When triclinic CsSnSe₃ in P1̄, triclinic is calculated with r²SCAN+rVV10 and r²SCAN, the frequency ω of the strongest infrared-active mode is 161 cm-1, the IR intensity of the most intense mode is 187 km/mol, the total infrared absorption intensity is 723 km/mol and the highest longitudinal-optic (LO) polar mode frequency is 258 cm-1. We ran r2SCAN meta-GGA on monoclinic ZrVO₄F in C2/m, monoclinic and found that its highest longitudinal-optic (LO) polar mode frequency is 1070 cm-1. When β1-potassium hexafluorouranate(IV) is calculated with HSE06 hybrid DFT, the high-frequency dielectric constant is 2.28, the refractive index is 1.51, the birefringence δ is 0.054, the reflectance in the transparent region below the gap is 0.041 and the electronic polarisability is 9.87 Å³ per formula unit. In experiments on K2UF6 (phase not stated), the refractive index is 1.484 (at 589 nm, middle principal value). When SrCrF4 in I4/mcm (at 600 K) is calculated with r²SCAN+U, the κL,a is 1.9 W m-1 K-1, the lattice thermal conductivity κl in the b direction is 1.9 W m-1 K-1 and the lattice thermal conductivity along the c axis is 2.1 W m-1 K-1.